Calculated properties

| formula | symmetry | functional | interband ε$_{2}$ at 0.5 eV | interband ε$_{2}$ at 0.75 eV | interband ε$_{2}$ at 1 eV | interband ε$_{2}$ at 1.25 eV | interband ε$_{2}$ at 1.5 eV | interband ε$_{2}$ at 2 eV |
|---|---|---|---|---|---|---|---|---|
| CaRhPN | P4/nmm | r2SCAN | 2.4 | 4.9 | 6.0 | 5.6 | 5.0 | 2.4 |